{"formula": "Y6ZnSe2S3", "sg": "C2/m", "xc": "DFT (r2SCAN)", "absorptive part of the interband relative permittivity at 0.5 eV": 25, "absorptive part of the interband relative permittivity at 0.75 eV": 24, "absorptive part of the interband relative permittivity at 1 eV": 25, "absorptive part of the interband relative permittivity at 1.25 eV": 20, "absorptive part of the interband relative permittivity at 1.5 eV": 15, "absorptive part of the interband relative permittivity at 2 eV": 9.3}
{"formula": "Pt2Ga2Al", "sg": "P-3m1", "xc": "DFT (r2SCAN)", "absorptive part of the interband relative permittivity at 3 eV": 14, "absorptive part of the interband relative permittivity at 5 eV": 7.9}